DFT results

- α-cristobalite SiO2(101) with 4.9 single silanols per nm², band of the bend of OH bonded to Si (mixed with the Si-O stretch of OH bonded to Si; motion of the slab's own bonds; the higher in wavenumber of 2 such; 2 modes per cell) at the reacting site after the step Y-O-H* + HfCl4 → Y-O-HfCl3* + HCl (earlier: YCp3 binds at O-H and loses Cp as CpH, then H2O replaces the grafted group's Cp with OH, releasing CpH (twice)), 1.6 nm² cell: r2SCAN+rVV10 (remark: one OH had gained or lost an atom beforehand, which the equation doesn't show; the product may have lower forms) share of the assigned vibration in the band 52 %
- hydroxylated α-Al2O3(0001) surface with 15.3 bridging OH groups per nm², band of the symmetric Ru-C stretch of CH bonded to two C and Ru (one mode per cell) at the reacting site after the step O-H* + RuCp2 → O-Ru(C5H5)* + CpH, 1.4 nm² cell: r2SCAN+rVV10 (remark: the product may have lower forms; less sure, as it couples to atoms that were held) share of the assigned vibration in the band 55 %
- O/Ir(111) at θ = 1/4 ML, fcc hollow sites, (2×2), band of the bend of CH bonded to two C, Ir and Pt (mixed with the bend of CH bonded to two C and Pt; C-C stretch of CH bonded to two C and Pt; the 2nd highest in wavenumber of 4 such; one mode per cell) at the reacting site after the step Pt(MeCp)Me3 → C9H15Pt* + H* (Pt(MeCp)Me3 dissociates at a C-H bond of the ring's methyl), 1.0 nm² cell: r2SCAN+rVV10 (remark: the product may have lower forms) share of the assigned vibration in the band 39 %
- bare hexagonal La2O3(0001), band of the rock of CH3 bonded to Si (the higher in wavenumber of 2 such; 2 modes per cell) at the reacting site after the step SiMe3(NMe2) → SiMe3* + NMe2*, 1.2 nm² cell: r2SCAN+rVV10 (remark: the product may have lower forms) share of the assigned vibration in the band 76 %
- (001) facet of monoclinic HfO2 hydroxylated to 7.6 bridging OH sites per nm², band of the bend of OH bonded to two Hf and Mo (mixed with the bend of OH bonded to two Hf; the higher in wavenumber of 2 such; one mode per cell) at the reacting site after the step O-H* + MoO2Cl2 → O-MoO2Cl* + HCl, 1.1 nm² cell: r2SCAN+rVV10 (remark: the product may have lower forms) share of the assigned vibration in the band 74 %
- β-Si3N4(0001) functionalized with NH2 at 6.0/nm² and NH at 6.0/nm², band of the wag of NH2 bonded to Hf and Si (mixed with the Si-N stretch of NH2 bonded to Hf and Si; the 4th highest in wavenumber of 4 such; one mode per cell) at the reacting site after the step N-H* + HfI4 → N-HfI3* + HI, 1.5 nm² cell: r2SCAN+rVV10 (remark: the product may have lower forms; less sure, as it couples to atoms that were held) share of the assigned vibration in the band 29 %